First-principles data

DFT-r2SCAN gives decohesion at a (110) layer of interstitial hydrogen atoms in GaAs (space group F-43m, cubic) (4.4 H per nm² or 1 per primitive cell of the plane, neutral cell, cut between atomic planes 2.00 Å apart, with Ga and As outermost on both sides, with H in the crystal before cleaving) (remark: the guests' form in the crystal is probably only metastable) a Bader charge of H of -0.22 e, a shortest H-As distance of 1.704 Å and an expansion normal to the sheet of 0.52 Å.

DFT-r2SCAN predicts that a single H atom inserted into amorphous Ta50C25N25 (in one cell, at the most stable site, with nearby atoms Ta 1.91, Ta 2.01, Ta 2.02 Å away) (remark: a learned potential made the glass) has a Bader charge of H of -0.57 e, a rough partial volume of H of 2.6 Å³ and a largest displacement of a host atom (one of C) of 0.16 Å.

DFT-r2SCAN gives interstitial hydrogen in amorphous indium magnesium zinc oxide (In:Mg:Zn = 3:1:2) (charge 0, with H bonded to Zn at 1.73 Å, In at 2.31 Å, Mg at 2.44 Å, and 2.29 Å from the nearest O) (remark: a learned potential made the glass) a Bader charge of H of -0.24 e.

DFT-r2SCAN gives an O vacancy holding one H in amorphous Ga-Sn-Zn oxide (Ga:Sn:Zn = 1:2:4) (charge 0, with H bonded to Zn at 1.71 Å, Zn at 1.72 Å, and 2.67 Å from the nearest O) (remark: a learned potential made the glass) a Bader charge of H of -0.44 e.

DFT-r2SCAN gives an O vacancy holding one H in amorphous In-Sn-Zn oxide (In:Sn:Zn = 1:1:1) (charge 0, with H bonded to Sn at 1.81 Å, and 2.38 Å from the nearest O) (remark: a learned potential made the glass) a Bader charge of H of -0.45 e.

DFT-r2SCAN predicts that interstitial H in amorphous In-Zn oxide (In:Zn = 5:1) (charge 0, with H bonded to Zn at 1.75 Å, In at 2.20 Å, and 2.38 Å from the nearest O) (remark: a learned potential made the glass) has a Bader charge of H of -0.26 e.

DFT-r2SCAN predicts that an O vacancy with one H inside, in amorphous InHfO (cation ratio In:Hf = 5:1) (charge 0, with H bonded to In at 1.91 Å, In at 2.11 Å, and 2.77 Å from the nearest O) (remark: a learned potential made the glass) has a Bader charge of H of -0.45 e.